SrCd2Sb2 (space group Pnma) / r2SCAN+rVV10 / net moment 0.00 μB per atom
Zn2CdMg3Te6 (space group Cm, no. 8) / r2SCAN+rVV10 / net moment 0.00 μB per atom
MgSi4C4 (space group R-3m, no. 166) / DFT-r2SCAN / net moment 0.00 μB per atom
Ta2SnTeO10 (space group P1, no. 1) / DFT-r2SCAN / net moment 0.00 μB per atom